Calculated properties

Ta3Ag on amorphous HfO2; r2SCAN meta-GGA (remark: a learned potential made the glass; this method failed a lab check: effective work function on HfO₂); effective work function 3.732 eV
BeMo on amorphous ZrO2; r2SCAN meta-GGA (remark: a learned potential made the glass; this method failed a lab check: effective work function on HfO₂); effective work function 3.888 eV
crystalline Ni₃Tc–HfO₂ interface, interfacial oxygen 4.5 nm⁻²; r2SCAN meta-GGA (remark: a learned potential made the glass; this method failed its lab check); effective work function 5.141 eV
crystalline Ta₃AlN₄–ZrO₂ interface, interfacial oxygen 2 nm⁻²; r2SCAN meta-GGA (remark: a learned potential made the glass; this method failed its lab check); effective work function 4.234 eV
crystalline Hf₃TaC₄–HfO₂ interface, interfacial oxygen 7 nm⁻²; r2SCAN meta-GGA (remark: a learned potential made the glass; this method failed its lab check); effective work function 3.528 eV
largely disordered SrTi–HfO₂ interface, interfacial oxygen 4.5 nm⁻²; r2SCAN meta-GGA (remark: a learned potential made the glass; this method failed its lab check); effective work function 3.454 eV
crystalline PtRu on amorphous HfSiO4; r2SCAN meta-GGA (remark: a learned potential made the glass; this method failed its lab check); effective work function 5.333 eV
Tl3In on amorphous HfO2; r2SCAN meta-GGA (remark: a learned potential made the glass; this method failed a lab check: effective work function on HfO₂); effective work function 3.840 eV